At the r2SCAN+rVV10 with PBEsol's Born charges and ε∞ level, a perovskite cell of 8 SrTiO$_3$ units with 4 of its strontium atoms replaced by barium (one quasi-random cell, (111) film clamped to the lattice of SrRuO3, space group Cc, pseudocubic axes a ≤ b ≤ c, single domain at 0 K and fixed strain) (remark: this method missed its lab check; for one orientation of the dopants; seems to include a switch that may be irreversible; the cell is polar, so this may be a frozen ferroelectric's response; r2SCAN+rVV10 missed a lab check of how strain shifts anatase's soft mode; omits the quantum motion that keeps real SrTiO3 non-polar) shows an induced out-of-plane polarisation at a field of 1 MV/cm, in the softer sense of 56.36 μC/cm² and an electrostatic energy density stored at 1 MV/cm in the dielectrically softer direction along the film normal of 2.66 J/cm³.